Computed values

According to r²SCAN, SmIrIn2 in Cmcm has a V_zz(Ir) of 11.5 ×10²¹ V/m², an Ir quadrupolar asymmetry parameter η_Q of 0.71, a size of the Ir NMR quadrupolar coupling C_Q of 227 MHz and a max. NQR freq. (Ir) of 122 MHz.

According to r²SCAN, orthorhombic La₄Ir₂Sn in Cmcm has a V_zz(Ir) of 22.8 ×10²¹ V/m², an Ir quadrupolar asymmetry parameter η_Q of 0.11, a size of the Ir NMR quadrupolar coupling C_Q of 449 MHz and a max. NQR freq. (Ir) of 225 MHz.

According to r²SCAN, monoclinic HfPtZn₁₁ in C2/m has a V_zz(Hf) of 3.99 ×10²¹ V/m², a Hf quadrupolar asymmetry parameter η_Q of 0.96, a size of the Hf NMR quadrupolar coupling C_Q of 325 MHz, a V_zz(Pt) of -3.92 ×10²¹ V/m² and a Pt quadrupolar asymmetry parameter η_Q of 0.48.

At the r²SCAN level, cubic Ba₃Mg₄Zn₄ in I4̄3m shows a V_zz(Ba) of -5.60 ×10²¹ V/m², a size of the Ba NMR quadrupolar coupling C_Q of 32.0 MHz, a max. NQR freq. (Ba) of 16.0 MHz and a V_zz(Mg) of -0.45 ×10²¹ V/m².

According to r²SCAN, tetragonal Hf₂Co₂Pt₂ZnAl in P4̄m2 has a V_zz(Pt) of -1.49 ×10²¹ V/m² and a Pt quadrupolar asymmetry parameter η_Q of 0.55.

At the r²SCAN level, tetragonal HfPtCu in I4mm shows a V_zz(Hf) of -0.85 ×10²¹ V/m², a size of the Hf NMR quadrupolar coupling C_Q of 68.9 MHz, a max. NQR freq. (Hf) of 14.8 MHz, a V_zz(Pt) of -19.6 ×10²¹ V/m² and a Pt quadrupolar asymmetry parameter η_Q of 0.00.

According to r²SCAN, CaAu2Ge2 in I4/mmm has a V_zz(Au) of -3.76 ×10²¹ V/m² and an Au quadrupolar asymmetry parameter η_Q of 0.00.

According to r²SCAN, ScNiIrGa in I-4m2 has a V_zz(Ir) of 6.02 ×10²¹ V/m², an Ir quadrupolar asymmetry parameter η_Q of 0.00, a size of the Ir NMR quadrupolar coupling C_Q of 119 MHz and a max. NQR freq. (Ir) of 59.4 MHz.

At the r²SCAN+rVV10 level, TlCuOsCl6 in C2 shows a V_zz(Os) of -28.1 ×10²¹ V/m², an Os quadrupolar asymmetry parameter η_Q of 0.01, a size of the Os NMR quadrupolar coupling C_Q of 584 MHz and a max. NQR freq. (Os) of 292 MHz.

At the r²SCAN level, SrPtZn in P4/nmm shows a V_zz(Pt) of -6.87 ×10²¹ V/m² and a Pt quadrupolar asymmetry parameter η_Q of 0.00.

According to r²SCAN, orthorhombic CaNiPt₃B in Cmmm has a V_zz(Ni) of -2.31 ×10²¹ V/m², a V_zz(B) of -0.31 ×10²¹ V/m² and a B quadrupolar asymmetry parameter η_Q of 0.52.

At the r²SCAN level, K2HgF5 in C2/c shows a V_zz(Hg) of -14.0 ×10²¹ V/m² and a Hg quadrupolar asymmetry parameter η_Q of 0.74.

According to r²SCAN, orthorhombic Pt₂Cu₂Au in Cmmm has a V_zz(Pt) of 4.55 ×10²¹ V/m² and a Pt quadrupolar asymmetry parameter η_Q of 0.41.

According to r²SCAN, Mg3Ir2In3 in P-62m has a V_zz(Ir) of -4.04 ×10²¹ V/m² and an Ir quadrupolar asymmetry parameter η_Q of 0.00.

According to r²SCAN+rVV10, trigonal ordered Hg₀.₅Cd₀.₅S in P3m1 has a V_zz(Hg) of -0.23 ×10²¹ V/m², a Hg quadrupolar asymmetry parameter η_Q of 0.00, a size of the Hg NMR quadrupolar coupling C_Q of 2.17 MHz and a max. NQR freq. (Hg) of 1.08 MHz.

At the r²SCAN level, BaIr6Ga12 in R-3m shows a V_zz(Ir) of -9.40 ×10²¹ V/m² and an Ir quadrupolar asymmetry parameter η_Q of 0.84.

At the r²SCAN level, Sr2AuN in R3m shows a V_zz(Au) of 7.00 ×10²¹ V/m², an Au quadrupolar asymmetry parameter η_Q of 0.00, a size of the Au NMR quadrupolar coupling C_Q of 92.6 MHz and a max. NQR freq. (Au) of 46.3 MHz.

At the r²SCAN level, LuIr3B2 in P6/mmm shows a V_zz(Ir) of 17.4 ×10²¹ V/m² and an Ir quadrupolar asymmetry parameter η_Q of 0.50.

According to r²SCAN+rVV10, HgSbI3 in R-3 has a V_zz(Hg) of -2.59 ×10²¹ V/m², a Hg quadrupolar asymmetry parameter η_Q of 0.00, a size of the Hg NMR quadrupolar coupling C_Q of 24.3 MHz and a max. NQR freq. (Hg) of 12.1 MHz.

According to r²SCAN, monoclinic IrPdPt in C2/m has a V_zz(Ir) of -2.29 ×10²¹ V/m², an Ir quadrupolar asymmetry parameter η_Q of 0.55, a size of the Ir NMR quadrupolar coupling C_Q of 45.1 MHz and a max. NQR freq. (Ir) of 23.7 MHz.

At the r²SCAN level, Ba4Zn2Ga in R-3m shows a V_zz(Zn) of 0.36 ×10²¹ V/m², a size of the Zn NMR quadrupolar coupling C_Q of 1.06 MHz, a max. NQR freq. (Zn) of 0.317 MHz, a V_zz(Ga) of -0.21 ×10²¹ V/m², a size of the Ga NMR quadrupolar coupling C_Q of 0.861 MHz and a max. NQR freq. (Ga) of 0.431 MHz.

At the r²SCAN level, monoclinic La₂PdPtCu in P2₁/m shows a V_zz(Pt) of -30.5 ×10²¹ V/m² and a Pt quadrupolar asymmetry parameter η_Q of 0.43.

At the r²SCAN+rVV10 level, tetragonal SrPtSb in I4₁md shows a V_zz(Pt) of 30.8 ×10²¹ V/m² and a Pt quadrupolar asymmetry parameter η_Q of 0.06.

According to r²SCAN, hexagonal Y₃IrPt₂Zn₃ in P6̄2m has a V_zz(Ir) of 4.48 ×10²¹ V/m², an Ir quadrupolar asymmetry parameter η_Q of 0.00, a size of the Ir NMR quadrupolar coupling C_Q of 88.5 MHz and a max. NQR freq. (Ir) of 44.2 MHz.